Computed values

HISS predicts that GeNi (#12) has a density of states within about 0.2 eV of the Fermi energy of 0.215 states/eV per atom. WC gives Au$_{2}$Ni$_{3}$Zn$_{3}$ (#115) (+1.5% axial strain in the [001] direction) a density of states within about 0.2 eV of the Fermi energy of 0.423 states/eV per atom. DFT-r2SCAN gives Au$_{4}$CaPt$_{2}$ (#139) a density of states within about 0.2 eV of the Fermi energy of 0.381 states/eV per atom. DFT-PBEsol predicts that C$_{5}$HfSi$_{2}$Ta$_{2}$ (#160) (remark: doubtful: the average over energy may be far from the value at the Fermi level itself, and can even change the other way) has a density of states within about 0.2 eV of the Fermi energy of 0.319 states/eV per atom. MS-B86bl predicts that AlFe$_{3}$ (#225) (under uniaxial strain of +1.5% in the [110] direction, other dimensions fixed) has a density of states within about 0.2 eV of the Fermi energy of 1.025 states/eV per atom, an avg. Fermi velocity v$_{F}$ of 2.645 10⁵ m/s, a spin polarisation near the Fermi level of -55.97 %, a largest atomic spin magnetic moment of 2.393 Bohr magnetons, an E(ε) − E(0) of 1.231 meV per atom and a uniaxial tensile stress (negative in compression) of 2.367 GPa. Measurements on unstrained AlFe3 (D03, Fm-3m) find an ordered moment of 1.46 μB (for Fe, 298 K, A site, neutron diffraction). DFT (LDA) predicts that AsHgP (#160) has a density of states within about 0.2 eV of the Fermi energy of 0.049 states/eV per atom. MGGAC gives Ti6IrBi (Pm-3) a density of states within about 0.2 eV of the Fermi energy of 0.952 states/eV per atom. DFT-HSE06 gives Al$_{2}$Ga$_{2}$NSb$_{3}$ (#8) a density of states within about 0.2 eV of the Fermi energy of 0.099 states/eV per atom. r2SCAN+D3(BJ) gives 6R-Se$_{2}$Ta (#160) (under 1.5 GPa pressure) a density of states within about 0.2 eV of the Fermi energy of 0.574 states/eV per atom. DFT (LDA) gives bcc Fe (#229) (+2% (110) biaxial strain) a density of states within about 0.2 eV of the Fermi energy of 0.986 states/eV per atom, an avg. Fermi velocity v$_{F}$ of 4.156 10⁵ m/s, a spin polarisation near the Fermi level of 39.28 %, a largest atomic spin magnetic moment of 2.045 Bohr magnetons, a MAE (positive for easy axis) of -0.020 meV per atom and a K$_{u}$ of -0.294 MJ/m³. Experiment gives unstrained Fe (Im-3m) a magnetic anisotropy constant of 0.048 MJ/m³ (298 K). Experiment gives unstrained Fe (α, Im-3m) an ordered moment of 2.175 μB (for Fe, 300 K, spin moment). HLE17 predicts that MoSi2-type AlCr$_{2}$ (under 6 GPa pressure) has a density of states within about 0.2 eV of the Fermi energy of 0.786 states/eV per atom and an avg. Fermi velocity v$_{F}$ of 2.943 10⁵ m/s. DFT-r2SCAN predicts that Al$_{6}$CuRu$_{2}$ (#12) (under uniaxial strain of +2.4% in the [100] direction, other dimensions fixed) has a density of states within about 0.2 eV of the Fermi energy of 0.197 states/eV per atom, an E(ε) − E(0) of 6.839 meV per atom and a uniaxial tensile stress (negative in compression) of 6.488 GPa. WC gives Au$_{2}$InPd (#156) (-2.25% axial strain in the [11$\bar{2}$0] direction) a density of states within about 0.2 eV of the Fermi energy of 0.352 states/eV per atom, an avg. Fermi velocity v$_{F}$ of 7.530 10⁵ m/s and a uniaxial tensile stress (negative in compression) of -0.187 GPa. DFT-PBEsol predicts that TiMoIr2Co4 (Amm2) has a density of states within about 0.2 eV of the Fermi energy of 0.793 states/eV per atom, a Hill-averaged shear modulus G$_{H}$ of 153.2 GPa, an aggregate Young's modulus Y (VRH) of 390.9 GPa, a Poisson's ratio ν$_{H}$ in the Hill approximation of 0.276, an aggregate compressional wave velocity V$_{P}$ of 6.179 km/s and a v$_{t}$ (polycrystal) of 3.437 km/s. DFT-r2SCAN predicts that PtRu$_{2}$Ti (#11) has a density of states within about 0.2 eV of the Fermi energy of 0.929 states/eV per atom. r2SCAN+D3(BJ) gives MoNbSSe$_{5}$W (#8) (+2.4% (001) biaxial strain) a density of states within about 0.2 eV of the Fermi energy of 0.304 states/eV per atom, an E(ε) − E(0) of 15.04 meV per atom and a mean biaxial stress (tension positive) of 4.979 GPa. DFT-r2SCAN predicts that CoFeNi$_{4}$ (#12) has a density of states within about 0.2 eV of the Fermi energy of 0.707 states/eV per atom, a spin polarisation near the Fermi level of -61.06 % and a largest atomic spin magnetic moment of 2.994 Bohr magnetons. SG4 gives Ge$_{3}$Ni$_{2}$Pd$_{4}$ (#38) (-1% (001) biaxial strain) a density of states within about 0.2 eV of the Fermi energy of 0.323 states/eV per atom. DFT (LDA) predicts that Zr2SnC MAX phase (P63/mmc) has a density of states within about 0.2 eV of the Fermi energy of 0.382 states/eV per atom. DFT-PBEsol predicts that Ru$_{3}$Si$_{3}$WZr$_{2}$ (#38) (+3% (001) biaxial strain) has a density of states within about 0.2 eV of the Fermi energy of 0.621 states/eV per atom, an E(ε) − E(0) of 27.71 meV per atom and a mean biaxial stress (tension positive) of 9.323 GPa. DFT-PBEsol predicts that CuTi (#221) (fixed CuHf cell) has a density of states within about 0.2 eV of the Fermi energy of 0.868 states/eV per atom, an avg. Fermi velocity v$_{F}$ of 2.820 10⁵ m/s, a spin polarisation near the Fermi level of 1.92 %, a Hill-averaged shear modulus G$_{H}$ of 32.87 GPa, an aggregate Young's modulus Y (VRH) of 85.31 GPa and a c$_{11}$ of 95.58 GPa. Experiment gives unstrained CuTi (amorphous) a Young's modulus of 96.7 GPa (293 K). DFT-HSE06 predicts that Co3Pt2Cu2 (C2/m) has a density of states within about 0.2 eV of the Fermi energy of 0.309 states/eV per atom, a spin polarisation near the Fermi level of -33.71 % and a largest atomic spin magnetic moment of 2.213 Bohr magnetons. AM05 predicts that Nb$_{3}$W$_{5}$ (#229) (-3.6% (001) biaxial strain) has a density of states within about 0.2 eV of the Fermi energy of 0.453 states/eV per atom. DFT-PBEsol gives Ca$_{3}$Ga$_{3}$Ge$_{2}$Pd (#189) (+2% (0001) biaxial strain) a density of states within about 0.2 eV of the Fermi energy of 0.298 states/eV per atom, an E(ε) − E(0) of 5.333 meV per atom and a mean biaxial stress (tension positive) of 2.368 GPa. revTPSS gives Al$_{3}$Ru$_{2}$ (#139) a density of states within about 0.2 eV of the Fermi energy of 0.253 states/eV per atom. AM05 gives Ba2ScBiN6 (P4/mmm) (+2.4% uniaxial strain along [110], other dimensions held) a density of states within about 0.2 eV of the Fermi energy of 1.099 states/eV per atom. BEEF-vdW predicts that MgCuZn2O4 (I-42m) (pressure: 6 GPa) has a density of states within about 0.2 eV of the Fermi energy of 0.648 states/eV per atom, a spin polarisation near the Fermi level of -98.17 % and a largest atomic spin magnetic moment of 0.557 Bohr magnetons. DFT-r2SCAN predicts that STe$_{5}$Zr$_{4}$ (#12) (-3% (010) biaxial strain) (remark: doubtful) has a density of states within about 0.2 eV of the Fermi energy of 0.348 states/eV per atom. DFT-PBEsol predicts that Mn$_{3}$TaTi$_{2}$ (#123) has a density of states within about 0.2 eV of the Fermi energy of 0.865 states/eV per atom. AM05+SOC gives BiTh (#166) a density of states within about 0.2 eV of the Fermi energy of 1.088 states/eV per atom and an avg. Fermi velocity v$_{F}$ of 5.184 10⁵ m/s. DFT-r2SCAN gives Co$_{3}$Fe$_{5}$Ti (#44) (remark: doubtful) a density of states within about 0.2 eV of the Fermi energy of 0.436 states/eV per atom, a spin polarisation near the Fermi level of -22.48 % and a largest atomic spin magnetic moment of 2.871 Bohr magnetons. r2SCAN+rVV10 predicts that ZnP2 (R3m) has a density of states within about 0.2 eV of the Fermi energy of 0.301 states/eV per atom and an avg. Fermi velocity v$_{F}$ of 9.867 10⁵ m/s.